| Formula | Method | Remark | Result |
|---|---|---|---|
| manganese(II) oxide (100) on top of Cu$_{2}$HgSiTe$_{4}$(001) | r2SCAN+rVV10 | - | work of separation 0.68 J/m²; shortest distance across 2.04 Å; interface dipole -0.67 eV |
| chromium monoboride/O-terminated diamond(111) stack | r2SCAN | - | interface energy -3.30 J/m² |
| neodymium oxybromide (001) covered by selenium(10$\bar{1}$0) | r2SCAN+rVV10 with HSE06 band edges | 4f levels left out | valence offset (film less substrate) 2.54 eV; conduction offset (film less substrate) -1.38 eV |
| hafnium silicate (100) covered by lead selenide (110) | r2SCAN+rVV10 with HSE06 band edges | - | valence offset (film less substrate) 3.87 eV |